Q: What does mBEEF give for lead replacing aluminum (site 1 of 2) in Al1 Ga3 P4 (P3m1) (sublattice concentration 1/6) (remark: doubtful)?
A: The net magnetic moment of the simulation cell (spin only) is 0.125 μB and the maximum atom-resolved spin moment is 0.017 μB.